Calculated properties

* ScPdIn₂ in C2/m, #12, (1 1 0) surface, 6.7 Å film: HSE12 (remark: doubtful: it includes the strain energy of another functional's geometry) surface formation energy 1.12 J/m²
* Y2Ni3Cu in P63/mmc: DFT (LDA) near-Fermi-level density of states (DOS, window half-width ≈ 0.4 eV) 0.608 states/eV per atom
* MnPd9Au2 in P4/mmm, Ag substituting for Au, 1 in 4: WC (remark: doubtful: it includes the strain energy of another functional's geometry) ΔE_sub 0.09 eV
* VIr₂Se₆ in C2/m, #12: N12 (remark: doubtful: it includes the strain energy of another functional's geometry) formation energy -0.34 eV atom⁻¹